First-principles data

compound & case & theory & remark & In-O bond length of the newly formed bond in the product [Å] \\
\hline
hydroxylated rutile SnO2 (110) surface with terminal and bridging OH densities of 4.7 and 4.7 nm⁻² respectively & reaction O-H* + InCl3 → O-InCl2* + HCl (first ligand exchange), cell cross-section 1.29 nm² parallel to the surface & r2SCAN+rVV10 & other bonds change too; sensitive to the slab's thickness & 2.09 \\